Al substituting for Ni at the Σ7 (321)[-111] symmetric tilt grain boundary in CsCl-type NiAl, 1.09 solute atoms per nm² by RPBE (remark: not checked against measurements) => segregation energy at the most favorable site relative to the corresponding bulk NiAl site, negative if segregating -0.85 eV